Calculated properties

With DFT-r2SCAN, we obtain for CuPt-ordered InGaP$_{2}$ (R3m) a mean electron effective mass of 0.11 m_e. In experiments on InGaP2 (partially ordered, R3m), the electron mass is 0.08 m_e (film, from linear shift of interface free-electron to acceptor line in GaAs/InGaP2 heterostructure, magneto-photoluminescence).
Calculations on rock-salt CaS (Fm-3m) (+1.5% biaxial strain in the (001) plane, other dimensions held) with DFT-PBEsol (remark: doubtful) yield a mean electron effective mass of 0.41 m_e.
With MS2, we obtain for Al1 N2 Sc1 (P$\bar{4}$m2) (same cell size and shape as GaAlN$_{2}$) a mean electron effective mass of 0.56 m_e.
Calculations on Ba4 S3 Se1 (Pm$\bar{3}$m) with DFT-PBEsol yield a mean electron effective mass of 0.41 m_e.